hexagonal Ga2RuY6 [P-62m], (10-10) slab, 20.0 Å film / optPBE-vdW / WF 3.2 eV
hexagonal RuSiZn2 [P63/mmc], (10-10) slab, 10.3 Å film / BEEF-vdW / WF 4.5 eV
orthorhombic IrNi5 [Amm2], (010) slab, 5.1 Å film / HSE (remark: doubtful: the k-mesh, or the interpolation on it, may be too coarse) / WF 4.2 eV
triclinic Ni2SeTe2 [P-1], (001) slab, 9.9 Å film / HSE / WF 4.9 eV
orthorhombic Rh5Ti [Cmmm], (100) slab, 7.6 Å film / GGA-PBEsol / WF 4.8 eV
tetragonal CaGaGeRh2 [P4/nmm], (100) slab, 8.3 Å film / r²SCAN / WF 3.9 eV
TiAgAl2 [I-4m2], (100) surface, 3.9 Å film / HLE17 / WF 4.2 eV
tetragonal BiNbZr2 [P4/mmm], (110) slab, 7.8 Å film / HSE / WF 4.1 eV
rhombohedral BaIn2Mg2Sr2 [R-3m], (11-20) slab, 7.8 Å film / GGA-PBEsol / WF 3.0 eV
tetragonal BaGa2Ni2 [I4/mmm], (100) slab, 10.4 Å film / r²SCAN / WF 3.2 eV
tetragonal CoNi2W [I4/mmm], (100) slab, 7.0 Å film / vdW-DF2 / WF 4.5 eV
orthorhombic Pt2Ta [Cmcm], (001) slab, 7.1 Å film / GGA-PBEsol / WF 4.9 eV
monoclinic NbPd8Ti2 [C2/m], (001) slab, 12.0 Å film / GGA-PBEsol / WF 4.1 eV
tetragonal NiPt8 [I4/mmm], (100) slab, 16.5 Å film / GGA-PBEsol / WF 5.3 eV
tetragonal Au2Si2Yb [I4/mmm], (100) slab, 8.5 Å film / SG4 / WF 4.2 eV
BaPd2SnSb [P21/m], (010) surface, 7.0 Å film / GGA-PBEsol / WF 3.6 eV
tetragonal KMnTe2 [I-4m2], (100) slab, 10.7 Å film / HSE / WF 4.0 eV
monoclinic HfS2Te2Zr [C2/m], two-dimensional (2D) nanosheet, 1 layer / r2SCAN+D3(BJ) / WF 5.1 eV
monoclinic AuZn5 [P21/m], (010) slab, 16.0 Å film / r2SCAN+D3(BJ) / WF 4.2 eV
HfSTe, S-site Br (Br_S) in a sheet, 25% Br / GGA-PBEsol (remark: doubtful) / WF 4.5 eV
PdNiSn, (010) film, about 9 Å thick (on the ordered crystal's own axes), with Ag for the outermost Pd / vdW-DF-cx / WF 4.3 eV
hexagonal CHf2Zn [P63/mmc], (10-10) slab, 8.4 Å film / GGA-PBEsol / WF 3.8 eV
tetragonal Mg2Pd [I4/mcm], (101) slab, 10.5 Å film / DFT-LDA / WF 4.0 eV
monoclinic SSe3SnTa [Pm], two-dimensional (2D) nanosheet, 2 layers / r2SCAN+rVV10 (remark: doubtful) / WF 5.3 eV